tetragonal GaYN2 (space group P-4m2, tetragonal), +0.75% axial strain in the [001] direction by PBE → harmonic mean of the directional hole effective masses 1.499 m_0, energy relative to the unstrained structure 0.194 meV/atom, σ (uniaxial, tension positive) 0.596 GPa
trigonal PtRb2C2 (space group P-3m1, trigonal), same cell size and shape as Cs2PtC2 by PBEsol (remark: doubtful) → harmonic mean of the directional hole effective masses 0.462 m_0
La2YLuO6 (space group P3m1), -1.5% biaxial strain in the (0001) plane by PBEsol (remark: doubtful) → harmonic mean of the directional hole effective masses 1.103 m_0
hexagonal K3Br2I (space group P-6m2, hexagonal) by PBEsol → harmonic mean of the directional hole effective masses 1.231 m_0, isotropic shear modulus μ (Hill approximation) 6.57 GPa, Young's modulus (Voigt–Reuss–Hill average) 17.04 GPa, elastic tensor component C11 19.79 GPa, elastic tensor component C12 10.90 GPa
orthorhombic TaScO4 (space group Pmn21, orthorhombic) by r2SCAN (remark: doubtful) → harmonic mean of the directional hole effective masses 3.863 m_0
2H-SiC (space group P63mc, hexagonal), +1.5% (0001) biaxial strain, out-of-plane dimension fixed by LDA → harmonic mean of the directional hole effective masses 0.620 m_0, energy relative to the unstrained structure 8.783 meV/atom, average in-plane stress (σxx + σyy)/2 (tensile > 0) 8.879 GPa [measured: unstrained SiC (6H, P63mc): hole mass = 1 m_e (single overall value)]
KInP2S7 (space group C2) by PBEsol (remark: doubtful) → harmonic mean of the directional hole effective masses 1.088 m_0
monoclinic InSc4Y2N7 (space group Cm, monoclinic), -2.25% axial strain in the [100] direction by LDA → harmonic mean of the directional hole effective masses 0.513 m_0, energy relative to the unstrained structure 6.491 meV/atom, σ (uniaxial, tension positive) -7.794 GPa
cubic HfPbO3 by r2SCAN (remark: doubtful) → harmonic mean of the directional hole effective masses 0.512 m_0
hexagonal GaInO3 (space group P63/mmc, hexagonal), (0001) biaxial strain, ε = -1% by PBEsol (remark: doubtful) → harmonic mean of the directional hole effective masses 1.686 m_0
cubic Sn2LaNaO6 (space group Fm-3m, cubic) by PBE (remark: doubtful) → harmonic mean of the directional hole effective masses 1.241 m_0
rhombohedral LaSb2FeO6 (space group R3, rhombohedral) by PBEsol → harmonic mean of the directional hole effective masses 2.902 m_0, largest single-site spin moment (m_max) 3.914 Bohr magnetons
ilmenite-type SnZnO3 (space group R-3, rhombohedral), (0001) biaxial strain, ε = +3% by PBE → harmonic mean of the directional hole effective masses 2.702 m_0, energy relative to the unstrained structure 19.80 meV/atom, average in-plane stress (σxx + σyy)/2 (tensile > 0) 8.906 GPa
LaYLu2O6 (space group Pm), +2% uniaxial strain along [100], other dimensions held by PBEsol → harmonic mean of the directional hole effective masses 1.067 m_0, energy relative to the unstrained structure 2.610 meV/atom, σ (uniaxial, tension positive) 3.381 GPa
LiTl2Bi3Se6 (space group C2/m) by PBE → harmonic mean of the directional hole effective masses 0.306 m_0
monoclinic ordered MoS0.75Te1.25 (space group Cm, monoclinic) by rVV10 → harmonic mean of the directional hole effective masses 1.913 m_0
InBAl2As4 (space group Pm), -1.6% uniaxial strain along [100] by LDA (remark: doubtful) → harmonic mean of the directional hole effective masses 0.167 m_0
hexagonal ordered W0.5Mo0.5SeTe (space group P-6m2, hexagonal) by PBE+rVV10L → harmonic mean of the directional hole effective masses 0.636 m_0
SbNbC2, 2D sheet by PBE → harmonic mean of the directional hole effective masses 0.667 m_0
orthorhombic ordered Zr0.5Ti0.5O2 (space group Cmmm, orthorhombic), +2% (001) biaxial strain, out-of-plane dimension fixed by PBEsol → harmonic mean of the directional hole effective masses 2.367 m_0
rhombohedral LaAgO2 (space group R-3m, rhombohedral), same cell size and shape as KLaO2 by PBE+D3 → harmonic mean of the directional hole effective masses 1.010 m_0
monoclinic ScLuSi2O7 (space group C2, monoclinic), (100) biaxial strain, ε = +3.6% by r2SCAN (remark: doubtful) → harmonic mean of the directional hole effective masses 3.731 m_0
rhombohedral ordered In0.75Al0.25P (space group R3m, rhombohedral) by PBEsol → harmonic mean of the directional hole effective masses 0.184 m_0
trigonal ordered Mg0.5Zn0.5O (space group P3m1, trigonal), (0001) biaxial strain, ε = -1.5% by LDA → harmonic mean of the directional hole effective masses 0.985 m_0, energy relative to the unstrained structure 3.713 meV/atom, average in-plane stress (σxx + σyy)/2 (tensile > 0) -3.364 GPa
tetragonal ordered Ba0.5Sr0.5TiO3 (space group P4/mmm, tetragonal) by PBEsol (remark: doubtful) → harmonic mean of the directional hole effective masses 1.143 m_0
orthorhombic TiFeBiPbO6 (space group Imm2, orthorhombic), (001) biaxial strain, ε = +2% by PBEsol (remark: doubtful) → harmonic mean of the directional hole effective masses 1.767 m_0
orthorhombic BiSeCl (space group Pnma, orthorhombic), under +1.12% shear between [010] and [001] by PBE → harmonic mean of the directional hole effective masses 1.024 m_0
monoclinic GaIn5P6 (space group Cm, monoclinic) by PBE → harmonic mean of the directional hole effective masses 0.115 m_0
monoclinic BaLiB3S6 (space group Cc, monoclinic), +3% (001) biaxial strain, out-of-plane dimension fixed by PBE (remark: doubtful) → harmonic mean of the directional hole effective masses 1.735 m_0
rhombohedral ordered Sn0.5Ge0.5AlO3 (space group R3, rhombohedral), (0001) biaxial strain, ε = +1.2% by PBEsol → harmonic mean of the directional hole effective masses 1.623 m_0, energy relative to the unstrained structure 3.537 meV/atom, average in-plane stress (σxx + σyy)/2 (tensile > 0) 4.895 GPa
T2-Al2MgC2 (space group P-3m1, trigonal), +2.4% (0001) biaxial strain, out-of-plane dimension fixed by PBEsol → harmonic mean of the directional hole effective masses 0.625 m_0, energy relative to the unstrained structure 16.36 meV/atom, average in-plane stress (σxx + σyy)/2 (tensile > 0) 9.109 GPa
monoclinic ordered Sc0.625Al0.375N (space group Pm, monoclinic) by vdW-DF-C09 → harmonic mean of the directional hole effective masses 0.424 m_0